Calculated properties

Within PBEsol on HSE06 geometries, a Nb atom occupying a Zr lattice site complexed with a Sc atom occupying a Zr lattice site in monoclinic O$_2$Zr in P2$_1$/c (spin-1/2 center with charge -1 and roughly C1 symmetry) is found to have a summed spin population Σρ(Nb) of 0.65 electrons, a summed spin population Σρ(O) of 0.22 electrons, a summed spin population Σρ(Sc) of 0.01 electrons and a summed spin population Σρ(Zr) of 0.12 electrons.
A Zn atom (bonded to 4 O at 1.93 to 2.08 Å) in In-Zn-O in the amorphous phase (In:Zn at. ratio 5:1) (defect-free, melt-quenched sample 7) was studied in r2SCAN with semicore states (remark: such values missed their lab check; a learned potential made the glass), where its QCC C_Q for Zn-67 equals -20.0 MHz.
Within optB88-vdW//rev-vdW-DF2, CH$_3$OH* dissociation to CH$_2$OH* and H* on Rh(211) with 1.7 preadsorbed methylcyclopentadienyl groups per nm² (slab cell with a surface area of 1.78 nm²) (remark: the same calculation in rev-vdW-DF2 missed its lab check on clean surfaces' barriers; the layer has a lower arrangement that the search missed) is found to have an energy barrier for the surface reaction from the adsorbed initial state of 0.67 eV and a reverse activation energy relative to the separately adsorbed products of 0.93 eV.
Within HSE06, an interstitial H atom near the interface of Al$_{0.5}$Ga$_{0.5}$N strained in-plane to GaN(0001) (depth 6.3 Å in Al$_{0.5}$Ga$_{0.5}$N from interface 1, GaN Ga-face (0001) contacting Al$_{0.5}$Ga$_{0.5}$N, coordination 1 Ga + 1 N (q = +1) and 2 Al + 1 Ga (q = -1)) (remark: one site in one model; its depth differs with its charge; this method missed its lab check; includes rebonding) is found to have a ΔQ (+1/-1) of 7.5 amu^½ Å.
Within TASK, a germanium vacancy close to the Ge(001)/HfO$_2$ interface (0.5 Å into the Ge from interface 1, the upper (001) face of Ge against HfO2, at a site bonded to 2 Ge + 2 O) (remark: one site in one model; includes a wider rearrangement of the stack; not converged with the cell's size; the same calculation in HSE06 missed its lab check) is found to have an effective correlation energy U (negative for negative-U behavior), charge state -1 of 0.83 eV, an effective correlation energy U (negative for negative-U behavior), charge state -2 of -0.86 eV and an effective correlation energy U (negative for negative-U behavior), charge state -3 of 0.21 eV.
Within rev-vdW-DF2, the reaction Rh(CH2CHCH2)(CO)2* → Rh(CH2CHCH2)(CO)* + CO* on Si-terminated MnP-type RhSi(011) (axes b < a < c) precovered with 3.8 N(CH3)2 per nm² (slab cell with a surface area of 1.58 nm²) is found to have a d$_{TS}$(Rh-C), breaking bond of 3.44 Å, a TS imaginary mode frequency with a frozen slab (absolute value) of 142 cm-1, a net atomic Bader charges summed over the adsorbate in the transition state of -1.48 e and a zero-point vibrational energy correction to the forward reaction barrier of -0.05 eV.
The band of the rock of CH3 bonded to N (mixed with the antisymmetric N-C stretch of CH3 bonded to N; the 4th highest in wavenumber of 4 such; one mode per cell) at the reacting site after the step SiMe3(NMe2) → SiMe3* + NMe2* on pristine Cu(100) (1.0 nm² per periodic cell) was studied in r2SCAN+rVV10 (remark: not checked against measurements; the product may have lower forms), where its infrared intensity per cell for polarization perpendicular to the surface equals 0.0 km/mol.
An O atom (bonded to 1 In, 1 Ga and 2 Zn at 1.91 to 2.24 Å) in amorphous multicomponent oxide with In, Ga and Zn cations in a mole ratio of 1:3:6 (defect-free, melt-quenched sample 5) was studied in r2SCAN with semicore states (remark: such values missed their lab check; a learned potential made the glass), where its NQCC C_Q for ¹⁷O equals -4.01 MHz.
the vapor-phase ligand metathesis of TiH$_3$F with BH$_3$ giving TiH$_4$ and BH$_2$F was studied in PW6B95-D3(BJ)//ωB97X-D3(BJ) (remark: not checked against measurements), where its enthalpy change from reactants to products at 298 K equals 92.3 kJ/mol.
Within r2SCAN with a full core hole, an O atom (neighbours Ga at 1.86 Å (which has 4 O), Zn at 1.99 Å (4 O), Zn at 2.00 Å (4 O), Zn at 2.09 Å (4 O)) in Ga-Zn-O in the amorphous phase (Ga:Zn at. ratio 2:1) (non-defective cell, melt-quench realization 1, spectrum broadened by 1 eV, photon energies calibrated using the experimental ZnO peak) (remark: not checked against measurements; a learned potential made the glass) is found to have a cross section at the 1st of 3 maxima in the O K-edge NEXAFS spectrum of 1.31 Mb, an O K-edge XANES peak height (absolute cross section, 2nd of 3 peaks) of 0.99 Mb and a σ$_{peak}$ (O K-edge XAS, peak 3 of 3) of 0.35 Mb.
The etch step *GaCl2 + *N + HF(g) + H2O(g) → *GaCl2-F + *N-H + H2O(g), where F is shared with Ga (HF splitting its H-F bond over GaCl2 and N, with H2O as the proton's relay) on GaN(0001) with three Cl for every four top Ga atoms (1.05 nm² slab cell) was studied in rev-vdW-DF2//r2SCAN+rVV10 (remark: not checked against measurements; other bonds change too; the polar slab has an unscreened field), where its ΔE$_{co}$-ads of the two molecules prior to reaction (negative means binding) equals -1.25 eV.
An O atom (bonded to 4 Zn; 3.74 Å from the defect) (the higher in shift of 2 such) at an O vacancy (charge 0; the missing O was bonded to 4 Zn; nearest metals Zn at 1.5 Å, Zn at 1.5 Å, Zn at 1.9 Å, Zn at 2.4 Å and Zn at 3.4 Å) in amorphous Ga-Zn oxide (Ga:Zn = 1:5) was studied in r²SCAN (remark: not checked against measurements; a learned potential made the glass; with the core hole its sign may differ), where its O 1s XPS binding energy shift (initial-state approximation) referenced to the mean of all O sites in the defect-free film equals 0.14 eV and its initial-state O 1s core-level shift (CLS) from the same atom's binding energy in the pristine structure equals -0.12 eV.